DFT results

| crystal | space group | case | theory | surface energy per unit area [J m-2] |
|---|---|---|---|---|
| (100) Sc4Sb3 surface | I-43d | - | r²SCAN | 0.95 |
| (11-26) GaAlAsP surface | R3m | - | r²SCAN | 1.07 |
| (110) BiScO4 surface | I4_1md | - | r2SCAN+rVV10 | 1.36 |
| (100) Sn4SbTe3 surface | I4/mmm | - | r2SCAN+rVV10 | 0.40 |
| MnPd3Cu4 | Immm | (112) surface | r²SCAN | 1.70 |
| (01-11) In2BiSe surface | P-3m1 | - | r2SCAN+rVV10 | 0.37 |
| (011) CoIn2 surface | Fddd | - | r2SCAN+rVV10 | 0.95 |
| (11-20) Sc2AlH2 surface | P-3m1 | - | r²SCAN | 1.25 |
| (001) Ca3Ga3Si2 surface | Cmcm | - | r²SCAN | 0.81 |
| LiBa3Ru2O9 | Cmcm | (010) surface | r²SCAN | 0.67 |
| Li2HgSiSe4 | Pmn21 | (120) surface | r2SCAN+rVV10 | 0.33 |
| NaAg3HfS4 | P-43m | (111) surface | r²SCAN | 0.51 |
| (10-1) Cu2ScO4 surface | C2/c | - | r²SCAN | 1.62 |
| (20-1) Ga7AlNb8O32 surface | Cm | - | r²SCAN | 0.76 |
| (211) B2 HoCd surface | - | - | r²SCAN | 1.19 |
| (100) Hf3Pb surface | I4/mmm | - | r²SCAN | 1.56 |
| (01-18) Bi8Te3 surface | R-3m | - | r2SCAN+rVV10 | 0.48 |
| (100) Mn3Cu surface | C2/m | - | r²SCAN | 2.00 |
| (001) mullite-type BiMn2O5 surface | - | - | r²SCAN | 0.87 |
| (10-11) Zr2SbP surface | P6_3/mmc | - | r²SCAN | 1.44 |
| (310) Rb2Pb2O3 surface | I2_13 | - | r²SCAN | 0.40 |
| (10-10) Ba2NiSn6 surface | P-3m1 | treated as non-magnetic | r²SCAN | 0.37 |
| Cd4ZnO5 | R3m | (11-23) surface | r²SCAN | 1.02 |
| (101) La2BeGa2O7 surface | P-42_1m | - | r²SCAN | 1.18 |